Formula & Space group & Case & Functional & Harmonic mean of the directional hole effective masses [m_e] \\
\hline
Ba2PbGeF12 & C2/m & -4.5% uniaxial strain along [010] & SCAN & 3.528 \\